crystal; system; theory; remark; result
vapor-phase HI addition to CrO2Cl2 producing CrO(OH)Cl2I; -; PBE0-D3(BJ) on a saddle from the learned potential OrbMol-v2; "not checked against measurements; DFT didn't confirm this saddle"; relative electronic energy ΔE of the singlet TS (separated reactants as zero) 4.9 kJ/mol
reaction of PtCl2(CO)2 with PH3 to form Pt(PH2)Cl(CO)2 and HCl in the gas phase; -; PBE0-D3(BJ) on a saddle from the learned potential OrbMol-v2; "not checked against measurements; DFT didn't confirm this saddle"; "relative electronic energy of the singlet TS for step 1 of 2 (separated reactants taken as zero) 5.7 kJ/mol; relative electronic energy of the singlet TS for step 2 of 2 (separated reactants taken as zero) 54.1 kJ/mol"
gas-phase ligand exchange Mo(CH2CHCH2)Cp(CO)2 + Al(CH3)3 → Mo(CH3)Cp(CO)2 + Al(CH2CHCH2)(CH3)2; -; PW6B95-D3(BJ) on a saddle from the learned potential OrbMol-v2; "not checked against measurements; DFT didn't confirm this saddle"; relative electronic energy of the singlet TS for step 1 of 2 (separated reactants taken as zero) 110.8 kJ/mol
ligand redistribution Al(C2H5)F2(g) + Zn(C2H5)2(g) → Al(C2H5)2F(g) + Zn(C2H5)F(g); -; PBE0-D3(BJ) on a saddle from the learned potential OrbMol-v2; "not checked against measurements; DFT didn't confirm this saddle"; relative electronic energy of the singlet TS for step 1 of 2 (separated reactants taken as zero) -14.6 kJ/mol
gas-phase abstraction Si(CH3)3(N(CH3)2) + F → Si(CH3)3(N(CH2)(CH3)) + HF; -; PW6B95-D3(BJ) on a saddle from the learned potential OrbMol-v2; "not checked against measurements; DFT didn't confirm this saddle"; electronic energy of the doublet transition state relative to the separated reactants -19.9 kJ/mol
the gas-phase protolysis Pt(NH2)F5 + NH3 → Pt(NH2)2F4 + HF; -; ωB97M-V on a saddle from the learned potential OrbMol-v2; "not checked against measurements; DFT didn't confirm this saddle; strong spin-orbit coupling is left out"; relative electronic energy ΔE of the singlet TS (separated reactants as zero) 1.0 kJ/mol
silyl-transfer reaction VCl4 + Si2H6 → V(SiH3)Cl3 + SiH3Cl in the gas phase; -; PW6B95-D3(BJ) on a saddle from the learned potential OrbMol-v2; "not checked against measurements; DFT didn't confirm this saddle"; electronic energy of the doublet transition state relative to the separated reactants 116.9 kJ/mol
gas-phase oxidative addition TaHCp2 + CH4 → TaH2(CH3)Cp2; -; r2SCAN-D4 on a saddle from the learned potential OrbMol-v2; "not checked against measurements; DFT didn't confirm this saddle; strong spin-orbit coupling is left out"; E(TS) − E(separated reactants), triplet path 304.3 kJ/mol
reaction of Pt(OH)Cl(CO)2 with H2O to form Pt(OH)2(CO)2 and HCl in the gas phase; -; r2SCAN-D4 on a saddle from the learned potential OrbMol-v2; "not checked against measurements; DFT didn't confirm this saddle"; "relative electronic energy of the singlet TS for step 1 of 2 (separated reactants taken as zero) 54.1 kJ/mol; relative electronic energy of the singlet TS for step 2 of 2 (separated reactants taken as zero) 44.4 kJ/mol"
ligand redistribution RhH(CO)4(g) + Zn(C2H5)2(g) → Rh(C2H5)(CO)4(g) + ZnH(C2H5)(g); -; PW6B95-D3(BJ) on a saddle from the learned potential OrbMol-v2; "not checked against measurements; DFT didn't confirm this saddle"; relative electronic energy ΔE of the singlet TS (separated reactants as zero) 201.5 kJ/mol
gas-phase oxidative addition TaHCp2 + PH3 → TaH2(PH2)Cp2; -; r2SCAN-D4 on a saddle from the learned potential OrbMol-v2; "not checked against measurements; DFT didn't confirm this saddle; strong spin-orbit coupling is left out"; E(TS) − E(separated reactants), triplet path 139.7 kJ/mol
gas-phase oxidative addition Ru(PhEt) + CH4 → RuH(PhEt)(CH3); PhEt: ethylbenzene; PBE0-D3(BJ) on a saddle from the learned potential OrbMol-v2; "not checked against measurements; DFT didn't confirm this saddle"; "relative electronic energy of the singlet TS for step 1 of 2 (separated reactants taken as zero) 95.4 kJ/mol; relative electronic energy of the singlet TS for step 2 of 2 (separated reactants taken as zero) 18.4 kJ/mol"
gas-phase oxidative addition Cu(hfac) + NH3 → CuH(hfac)(NH2); hfac: hexafluoroacetylacetonate; r2SCAN-D4 on a saddle from the learned potential OrbMol-v2; "not checked against measurements; DFT didn't confirm this saddle"; E(TS) − E(separated reactants), triplet path 233.6 kJ/mol
the gas-phase ligand exchange WHCl5 + SiH4 → WH2Cl4 + SiH3Cl; -; r2SCAN-D4 on a saddle from the learned potential OrbMol-v2; "not checked against measurements; DFT didn't confirm this saddle"; relative electronic energy ΔE of the singlet TS (separated reactants as zero) 12.1 kJ/mol
gas-phase ligand exchange Rh(acac)(cod) + AlH(CH3)2 → RhH(cod) + Al(acac)(CH3)2; acac: acetylacetonate, cod: 1,5-cyclooctadiene; PBE0-D3(BJ) on a saddle from the learned potential OrbMol-v2; "not checked against measurements; DFT didn't confirm this saddle"; relative electronic energy of the singlet TS for step 2 of 2 (separated reactants taken as zero) -121.0 kJ/mol
the gas-phase ligand exchange Ir(hfac)(CO)2 + Si2H6 → IrH(CO)2 + CF3C(O)CHC(CF3)OSiH2SiH3; hfac: hexafluoroacetylacetonate; r2SCAN-D4 on a saddle from the learned potential OrbMol-v2; "not checked against measurements; DFT didn't confirm this saddle"; relative electronic energy of the singlet TS for step 2 of 2 (separated reactants taken as zero) 97.2 kJ/mol